DFT results

With r²SCAN+rVV10, we obtain for monoclinic EuI₆U (C2/c, no. 15) a site moments (Eu) of 6.73 μB and a site moments (U) of 2.26 μB.

Calculations on monoclinic CdO₆Pb₂Pu (C2/m, no. 12) with r²SCAN yield a hole mass (at 5° from a) of 12 m_e, a hole mass (along b) of 24 m_e and a hole mass (at 5° from the normal to the ab plane) of 41 m_e.

Calculations on Cs2Ho2HfS6 (C2/m) with r²SCAN+rVV10 (remark: 4f levels left out) yield an energy above hull of 0.0 meV/atom, a density of 5.02 g/cm³ and a formation energy with spin-orbit coupling of -2.098 eV/atom.

Calculations on monoclinic Ba₂CoIr₃O₁₂ (C2/m, no. 12) with r²SCAN+U yield a quadrupole coupling size (Co) of 131 MHz and a highest NQR line (Co) of 25.6 MHz.